DFT results

With r2SCAN+rVV10, we obtain for layered hexagonal (held flat) ZnO with Be on 25% of the cation sites (clamped to the wurtzite phase's (0001) plane at -2% biaxial strain, one quasi-random Zn36Be12O48 cell) a cell volume per cation of 21.42 Å³, an axial ratio c/a of 1.784 and a (σxx + σyy)/2 with z along the plane normal, tensile positive of -12.6 GPa. Calculations on layered hexagonal GaN co-doped with 25 cat% Zn and 8.33 cat% W, held flat (fully relaxed, single Ga32Zn12W4N48 SQS) with r2SCAN+rVV10 yield a cell volume per cation of 22.85 Å³ and an axial ratio c/a of 1.418. With r2SCAN+rVV10, we obtain for wurtzite AlN co-doped with Mg (8.33% of cation sites) and Hf (8.33% of cation sites) ((0001)-oriented film at -2% biaxial strain, single Al40Mg4Hf4N48 special quasirandom structure, lowest unconstrained polarization-switching path found for 48 formula units) a VTS per cation of 21.60 Å³, a c/a ratio at the transition state of 1.662 and a calculated bandgap energy (at the transition state) of 2.92 eV. Calculations on polar orthorhombic (Pca21) Hf0.5Zr0.5O2 with Y on 6.25% of the cation sites and W on 3.12% of the cation sites (zero stress, single Zr15Hf14Y2WO64 SQS cell, homogeneous polarization switching with polar and spacer layers interchanged) with r2SCAN+rVV10 yield a VTS per cation of 33.96 Å³ and a calculated bandgap energy (at the transition state) of 3.23 eV.